Calculated properties

When TaNbC2 (P4/mmm) is calculated with LDA, the D(E) averaged from about 0.2 eV below to about 0.2 eV above EF is 0.333 states/eV per atom and the average Fermi velocity is 8.596 10⁵ m/s.
We ran PBE+D3(BJ) on YMoSe3 (P3m1) (biaxial ε∥ = +1.2%, (0001) plane) and found that its D(E) averaged from about 0.2 eV below to about 0.2 eV above EF is 0.545 states/eV per atom, its spin polarization near the Fermi level is -6.10 %, its largest local spin magnetic moment μ_spin is 1.184 Bohr magnetons, its total energy per atom referenced to zero strain is 1.866 meV atom⁻¹ and its direction-averaged in-plane stress σip (positive for tension) is 0.773 GPa.
When FePt2Ni (P4/mmm) (+2% uniaxial strain along [001]) is calculated with MS2, the D(E) averaged from about 0.2 eV below to about 0.2 eV above EF is 0.630 states/eV per atom, the average Fermi velocity is 4.330 10⁵ m/s, the spin polarization near the Fermi level is -54.23 % and the largest local spin magnetic moment μ_spin is 3.298 Bohr magnetons.
We ran r2SCAN on Hf4TiC5 (Immm) (+0.8% biaxial strain in the (100) plane) and found that its D(E) averaged from about 0.2 eV below to about 0.2 eV above EF is 0.123 states/eV per atom, its total energy per atom referenced to zero strain is 2.699 meV atom⁻¹ and its direction-averaged in-plane stress σip (positive for tension) is 4.540 GPa.